Q: What does r2SCAN+rVV10 on r2SCAN geometries give for (10-10) cleavage with B replacing N atoms at the fracture plane in hexagonal TaN (tantalum mononitride) (P-6m2, no. 187) (WC-type lattice, B density 2.95 nm⁻² or 1 in 4 primitive plane cells, charge-neutral cell, cut between atomic layers 1.70 Å apart, exposing N on one side and Ta on the other) (remark: not checked against measurements; r2SCAN probably overstates the clean faces' magnetism; the guest affects this cut only indirectly)?
A: The change in work of separation per B solute atom vs. the undoped crystal, without surface relaxation is -1.66 eV, the maximum traction under rigid separation (estimated at the r2SCAN peak-traction opening) is 54.1 GPa and the relative shift of the maximum traction from the pure-crystal value, estimated at the opening of maximum traction in r2SCAN is -16.8 %.